Q: What does PBEsol give for an Al atom occupying a Ga lattice site (5-fold site) in intermetallic LaZnGa3 (space group I4mm) (1 of 15 replaced)?
A: The substitution energy is 0.26 eV.

Task: estimate the HSE06 result for a Sb atom occupying a Bi lattice site (next to 6 Hf) in ordered Hf1.5Ti0.5BiP (space group P3m1) (1 of 8 replaced).
Answer: substitution energy -0.73 eV

Task: estimate the PBEsol result for a Si atom occupying a P lattice site in CuPS3 (space group P4_2/mnm) (1 of 8 replaced).
Answer: substitution energy -1.00 eV

Q: What does PET-OMAD-S (machine-learned potential) give for an In atom occupying a W lattice site (site 1 of 2) in SnW2MoS8 (tin tungsten molybdenum sulfide) (space group Pmm2) (1 of 4 replaced) (remark: doubtful: it includes the strain energy of another functional's geometry)?
A: The substitution energy is 3.54 eV.

Q: What does PBEsol give for a Ga atom occupying an In lattice site (site 2 of 3) in intermetallic Ba2AgZn3In4 (space group C222) (1 of 12 replaced)?
A: The substitution energy is 0.07 eV.

Task: estimate the PET-OMat-S (machine-learned potential) result for a Li atom occupying a Pd lattice site (next to 6 Ge, 2 Ni and 2 Pt) in PtPd2Ni5Ge8 (platinum palladium nickel germanide) (space group Pm) (1 of 4 replaced).
Answer: substitution energy 0.43 eV

Q: What does TM give for a Bi atom occupying a Ti lattice site in orthorhombic TiCaO3 (space group Pnma) (1 of 8 replaced) (remark: doubtful: it includes the strain energy of another functional's geometry)?
A: The substitution energy is 7.96 eV.

Task: estimate the MACE-MPA-0 (machine-learned potential) result for Bi substituting for Pb in K2Pb2O3 (space group I213) (1 in 8).
Answer: substitution energy 0.09 eV

Q: What does r2SCAN+SOC give for Al substituting for Ga in BaRh2GaAs (space group I4mm) (1 in 5)?
A: The substitution energy is 0.02 eV.

Q: What does optPBE-vdW give for a Nb atom occupying a Ti lattice site in intermetallic TiCo2Al (space group P4/mmm) (1 of 8 replaced)?
A: The substitution energy is 1.03 eV.

Task: estimate the HSE06 result for a Ta atom occupying a vanadium lattice site in Hf2VN3 (hafnium vanadium nitride) (space group P-3m1) (1 of 4 replaced) (remark: doubtful).
Answer: substitution energy -0.22 eV

Q: What does PBEsol give for an In atom occupying a Zn lattice site (site 2 of 3) in intermetallic Y6Zn5Sn (space group C2/m) (1 of 10 replaced)?
A: The substitution energy is -0.43 eV.